LDA predicts that Nb on the Mg site (NbMg) in chalcopyrite magnesium silicon arsenide (No. 122) (substitution level 1/16) has a computed HOMO-LUMO energy gap ΔE_HL of 0.040 eV. B3PW91 gives a neutral vacant Gd site (VGd) in Cs1 Gd1 S2 (No. 194) (32-atom host supercell) a computed HOMO-LUMO energy gap ΔE_HL of 0.000 eV and a maximum atom-resolved spin moment of 6.863 μB. HSE06 predicts that Sn on the Ga site (SnGa) in Ga1 I4 Na3 (No. 139) (substitution level 1/4) has a computed HOMO-LUMO energy gap ΔE_HL of 0.000 eV. r2SCAN gives the neutral F interstitial (F(i)) in Al1 As4 In5 Sb2 (No. 156) (36-atom host supercell) a computed HOMO-LUMO energy gap ΔE_HL of 0.000 eV.